crystal & case & method & remark & result \\
\hline
amorphous In-Ga-Zn-O (In:Ga:Zn = 3:2:1) & O atom (of those within 4 Å) whose 1s level changes most at an O vacancy holding one H (charge +1) & LAK ΔSCF on r2SCAN geometries & not checked against measurements; a learned potential made the glass; some sites include a lasting rearrangement of the glass & scatter (1σ) of the core-level O 1s binding-energy shift (over 25 sites) 0.56 eV \\
amorphous In-Zn-O with In:Zn = 1:5 & hydroxyl's O at an O vacancy holding two H (charge +2) & r2SCAN ΔSCF & a learned potential made the glass; some sites include a lasting rearrangement of the glass & scatter (1σ) of the core-level O 1s binding-energy shift (over 6 sites) 0.49 eV \\